First-principles data

orthorhombic ordered Rb₀.₅Na₂.₅As in No. 71, +0.5% biaxial strain parallel to (010)
functional: HSE06 hybrid DFT
maximum distance from Rb to its first-shell neighbors: 3.862 Å
εzz (z normal to the (010) plane): -0.173 %